WC predicts that the (110) facet of 3C-silicon carbide (6.2 Å film, hydrogen-capped) (remark: doubtful: it includes the strain energy of another functional's geometry) has a surface energy relative to the bulk and H2 molecules of -0.087 J/m².
revPBE+D3(BJ) predicts that the (001) surface of diamond-cubic Ge (space group Fd-3m) (4.3 Å film, hydrogen-capped) (remark: doubtful: it includes the strain energy of another functional's geometry) has a surface energy relative to the bulk and H2 molecules of 0.937 J/m².
PET-MAD-S 1.6 (machine-learned potential) predicts that the (10-10) facet of wurtzite Si0.5Ge0.5 (space group P63mc, #186) (13.5 Å film, hydrogen-capped) has a surface energy relative to the bulk and H2 molecules of 0.273 J/m².
SevenNet-0 (machine-learned potential) gives the (111) surface of diamond cubic Si (space group Fd-3m) (18.8 Å film, hydrogen-capped) a surface energy relative to the bulk and H2 molecules of -0.037 J/m².
PBEsol gives the (0001) surface of SnGe (space group R-3m) (7.1 Å film, hydrogen-capped) a surface energy relative to the bulk and H2 molecules of 0.413 J/m².
PET-OMAD-S (machine-learned potential) gives the (110) facet of cubic diamond (carbon) (5.1 Å film, hydrogen-capped) a surface energy relative to the bulk and H2 molecules of -0.847 J/m².